formula & symmetry & case & theory & remark & result \\
\hline
rhombohedral DyAu3Al7 & R-3c, No. 167 & - & r²SCAN & - & electric field gradient V_zz at Au -6.04 ×10²¹ V/m²; η_Q(Au) 0.86; abs(C_Q) for Au 79.9 MHz; highest-frequency Au NQR line 44.6 MHz \\
orthorhombic Cs2BaHgSb2 & Pmc2_1, No. 26 & - & r2SCAN+rVV10 & - & electric field gradient V_zz at Hg 47.3 ×10²¹ V/m²; η_Q(Hg) 0.07 \\
hexagonal tungsten disulfide (WS2) & P-6m2, No. 187 & holes in the valence band & HSE06 + spin-orbit coupling & - & maximum S²σ/τ at 300 K 6.4 ×10¹⁰ W/(m K² s); maximum S²σ/τ at 600 K 18 ×10¹⁰ W/(m K² s); maximum S²σ/τ at 900 K 31 ×10¹⁰ W/(m K² s) \\
LaAs2P3 & P21/m & electrons & r2SCAN + spin-orbit coupling & The undoped crystal's own electrons and holes change the coefficient by 10 μV/K or more up to 10²⁰ per cm³ at 300 K, up to 10²⁰ at 600 K and up to 10²⁰ at 900 K, and the second set's often at heavier doping and lower temperature too. Those values, of which some even have their sign reversed, hang on the overlap, and on giving electrons and holes the same relaxation time. r2SCAN can close a real gap. HSE06 gives these bands a gap of 0.09 eV & thermopower S with 1e+18 carriers/cm³ at 900 K -7 μV/K; thermopower S with 1e+19 carriers/cm³ at 900 K -11 μV/K \\
orthorhombic MnAl6 & Cmcm, No. 63 & - & r2SCAN + spin-orbit coupling & - & orbital contribution to the Mn magnetic moment with spins oriented along the a axis 0.018 Bohr magnetons; μ_orb of Mn (spins ∥ b) 0.018 Bohr magnetons \\
IrGe4(0001)/rhombohedral Al2O3(01-12) & - & - & r2SCAN+rVV10 & this method failed a lab check: work of separation & work of separation per unit area 0.64 J m⁻² \\
monoclinic Rb2CuV2O4(PO4)2 & P2_1/c, No. 14 & - & r²SCAN & - & √⟨u²⟩ per Cartesian component for Rb at 0 K 0.055 Å; √⟨u²⟩ per Cartesian component for Cu at 0 K 0.043 Å; √⟨u²⟩ per Cartesian component for V at 0 K 0.043 Å; √⟨u²⟩ per Cartesian component for P at 0 K 0.041 Å; √⟨u²⟩ per Cartesian component for O at 0 K 0.064 Å \\
rhombohedral Mn3PdO8 & R-3m, No. 166 & - & r2SCAN + spin-orbit coupling & - & orbital moment μ_L of Mn for spins parallel to the c axis -0.015 Bohr magnetons; orbital contribution to the Mn magnetic moment with spins oriented along the a axis -0.011 Bohr magnetons \\